First-principles data

1. ordered AlSb0.125As0.875 [F-43m, #216], Ru atom occupying an Al lattice site, ordered alloy, 16e Wyckoff site, mixed As3Sb1 coordination shell, average bond length 2.49 Å: DD-RSH-CAM shortest Ru–As bond length, q = +1 2.37 Å, off-centre displacement of the Ru atom at charge +1 0.05 Å, shortest Ru–As bond length, q = 0 2.39 Å, off-centre displacement of the Ru atom at charge 0 0.11 Å, shortest Ru–As bond length, q = -1 2.44 Å, off-centre displacement of the Ru atom at charge -1 0.14 Å